Calculated properties

When As<sub>3</sub>Ca<sub>3</sub>Rh<sub>2</sub> (Cmcm, No. 63) is calculated with DFT (r2SCAN), the mean Bader basin volume (Ca) is 13.7 Å³, the mean Bader basin volume (Rh) is 22.7 Å³ and the mean Bader basin volume (As) is 25.6 Å³.